* Ru vacancy in a stack of amorphous HfO2 between Ru(0001) electrodes, N = 10.5×10¹³ cm⁻², inside the electrode at 4.2 Å from interface 1, first shell of 12 Ru: DFT-r2SCAN (remark: one site in one model) nearest Ru-Ru distance spanning the vacancy 2.56 angstrom